{"formula": "Ti8C5", "sg": "R-3m", "xc": "RPBE//rev-vdW-DF2", "remark": "not checked against measurements", "heat of formation [eV/atom]": -0.7}
{"formula": "Ti-doped tetragonal Hf₀.₅Zr₀.₅O₂ (P42/nmc) with 6.25% of the cation sites substituted", "case": "epitaxial constraint: polar phase (111), biaxial strain -2%, orientation of lowest energy for this phase, 1 SQS, Hf₁₅Zr₁₅Ti₂O₆₄", "xc": "HSE06 on r2SCAN+rVV10 geometries", "remark": "not checked against measurements; the tetragonal cell is distorted, and is tetragonal only on average", "theoretical electronic band gap (counting any defect levels) [eV]": 5.0}
{"formula": "reaction Rh(chd)* → Rh(cyclo[CH2CHCHCHCHCH])* + H* on Rh(111)", "case": "chd: 1,3-cyclohexadiene", "xc": "harmonic transition-state theory on rev-vdW-DF2", "remark": "this method missed its lab check on barriers", "log10 kf(200 °C) in s⁻¹": 6.8, "log10 kf(300 °C) in s⁻¹": 7.7, "log10 kf(400 °C) in s⁻¹": 8.3, "log10 of the site-normalized backward rate constant in s⁻¹ at unit coverages, 300 °C": 3.4}
{"formula": "(Y, Ti)-codoped ZrO₂ in the antipolar Pbca structure (12.5% and 6.25% cation substitution, respectively, with compensating vacancies at 3.12% of O sites)", "case": "zero external stress, random alloy modelled by one Zr₂₆Y₄Ti₂O₆₂ SQS", "xc": "GGA-PBEsol", "remark": "not checked against measurements", "smallest pseudocubic lattice constant [Å]": 5.056, "intermediate-length cell edge in the pseudocubic setting [Å]": 5.115, "longest cell edge in the pseudocubic setting [Å]": 5.248}
{"formula": "monoclinic ZrO₂(-111), hydroxylated (4.5 bridging OH per nm²)", "case": "bis(cyclopentadienyl)dimethylhafnium adsorbed, 1.33 nm² supercell", "xc": "r2SCAN+rVV10", "remark": "includes a rearrangement of the surface", "minimum interatomic distance between C of the adsorbed molecule and Zr of the substrate surface [Å]": 2.81, "net molecular charge in the adsorbed state (Bader partitioning) [e]": 0.05}
{"formula": "B1 MgO", "case": "Ca on the Mg site (Ca(Mg)), BTE-RTA at 300 K, neutral defect density of 1e20 cm^-3", "xc": "HSE06 (partly with r2SCAN force constants) + T-matrix and Boltzmann transport", "remark": "the same calculation in r2SCAN missed its lab check", "frequency below which phonons carry 50% of the heat [THz]": 5.9, "phonon mean free path at 50% cumulative thermal conductivity [nm]": 39}
{"formula": "CaBe2Ge2-type LaPt₂Ge₂", "case": "r2SCAN-optimized geometry", "xc": "HSE06 + Boltzmann transport with a constant relaxation time", "remark": "the same calculation in r2SCAN missed its lab check on Hall coefficients for a constant mean free path; so anisotropic that a polycrystal's value can lie far from the mean", "ordinary RH (B ∥ a, B → 0, 295 K) [×10⁻¹⁰ m³/C]": 3.81, "RH (ordinary, B → 0, B ∥ c, T = 295 K, negative if electron-like) [×10⁻¹⁰ m³/C]": -1.09, "direction-averaged ordinary low-field Hall coefficient RH at 295 K (negative for electrons) [×10⁻¹⁰ m³/C]": 2.18}
{"formula": "α-quartz SiO₂", "case": "complex formed by B on the Si site and F on the O site (B(Si)–F(O)), charge 0, C1 symmetry, local vibrational mode: the 4th highest of 5, mainly a stretch of Si-F, in a phonon gap", "xc": "r²SCAN", "remark": "its lab check passed, but had no case like this", "²⁸Si→³⁰Si isotope shift of the harmonic frequency for one Si atom 1.58 Å from the defect's F [cm^-1]": -13.6}
{"formula": "OH-terminated disordered RuO₂ layer on Ru(0001) at 3.8 OH/nm², modelling native ruthenium oxide", "case": "MoOF4 adsorbed, 1.57 nm² supercell", "xc": "optB88-vdW//r2SCAN+rVV10", "remark": "not checked against measurements; a structure isn't fully relaxed; its electronic state is in doubt; one patch of a glass that a learned potential made; the reference surface relaxed to a lower form", "adsorption energy for molecular (undissociated) adsorption, negative if favorable [eV]": -1.96}
{"formula": "hexagonal TaB₂", "xc": "r2SCAN + SOC", "remark": "not checked against measurements", "squared Drude plasma frequency (ħω_p)² along a [eV²]": 79.1, "squared Drude plasma frequency (ħω_p)² along c [eV²]": 89.6}
{"formula": "gaseous NEtMe", "case": "name: ethylmethylaminyl radical", "xc": "ωB97M-V//ωB97X-D3(BJ)", "N 2p component of the MO hosting the attached electron after geometry relaxation of the anion [%]": 74, "H 1s component of the MO hosting the attached electron after geometry relaxation of the anion [%]": 22, "rms radius of the anion orbital holding the extra electron after geometry relaxation [Å]": 1.6}
{"formula": "rutile TiO₂", "sg": "P4₂/mnm", "case": "Mg on the Ti site (Mg(Ti))", "xc": "r2SCAN with HSE06 band edges", "remark": "the host's gap is unsure; the carriers probably lie mostly on the host's atoms", "(0/2−) thermodynamic transition level above the valence band edge [eV]": 0.18, "(0/2−) thermodynamic transition level below the conduction band edge [eV]": 3.19}
{"formula": "Ru(0001) with a (2×2) overlayer of 0.25 ML O in hcp hollow sites", "case": "reaction RuCp2 → Ru(C5H5)* + C5H5* (RuCp2 = bis(cyclopentadienyl)ruthenium), 1.01 nm² supercell, gas pressure 10 Pa", "xc": "transition-state theory on rev-vdW-DF2//r2SCAN+rVV10", "remark": "this method missed its lab check on sticking probabilities; the product can fall back, so it assumes a further step that takes 1 s; the saddle covers only part of the step; with estimated vibrations", "lg(r_net / s⁻¹) per site, competing pathways excluded, T = 150 °C": 0.5, "lg(r_net / s⁻¹) per site, competing pathways excluded, T = 250 °C": -1.0, "lg(r_net / s⁻¹) per site, competing pathways excluded, T = 350 °C": -2.9, "lg(r_net / s⁻¹) per site, competing pathways excluded, T = 450 °C": -4.3}
{"formula": "Si(nPr)Cl3 adsorbed on bare Mo(110)", "case": "adsorbed without dissociation, 0.89/nm²", "xc": "rev-vdW-DF2", "remark": "at best metastable, as a reacted form is lower in r2SCAN+rVV10", "length of the shortest adsorbate-to-surface Cl-Mo bond [Å]": 2.69}
{"formula": "subsurface F_i beneath Al/Ir-terminated IrAl(110)", "case": "2.0 F/nm², most stable site at depth ≤ 2.15 Å", "xc": "BEEF-vdW on rescaled rev-vdW-DF2 geometries", "remark": "the same calculation in rev-vdW-DF2 missed its lab check on pure metals; a whole plane shifted sideways, so it may depend on the slab's size", "F absorption energy relative to gas-phase HF − ½ H₂ (negative = exothermic) [eV]": 3.91}
{"formula": "CH₃CH₂CH₃ adsorbed on the Ir(111) surface", "xc": "rev-vdW-DF2", "change in zero-point energy upon adsorption [eV]": -0.03, "total net Bader charge summed over the adsorbate atoms [e]": 0.05, "ΔΦ (after minus before adsorption) at one adsorbate per 1.03 nm² [eV]": -0.51, "maximum harmonic vibrational wavenumber of the adsorbate [cm^-1]": 2994}